{"formula": "hydroxylated (001) face of monoclinic-phase HfO2 bearing 7.6 bridging OH groups per square nanometer", "case": "surface Hf atom (bonded to 6 O, and to O of the adsorbate; 1.1 Å below the adsorbate-free surface's top heavy atom) beside the adsorbed product of the step O-Hf(NEtMe)3* + H2O → O-Hf(NEtMe)2(OH)* + HNEtMe (earlier: Hf(NEtMe)4 binds at O-H and loses NEtMe as HNEtMe), coverage 0.95 per nm²", "xc": "r2SCAN ΔSCF on r2SCAN+rVV10 geometries", "remark": "its lab check passed, but had no case like this; the product may have lower forms; less sure for a transition metal in a compound", "Hf 4f7/2 core-level shift with respect to the substrate line [eV]": -0.10, "ΔBE_initial(Hf 4f7/2) vs. substrate peak [eV]": -0.24, "Hf 4f7/2 final-state shift vs. the substrate line [eV]": 0.14}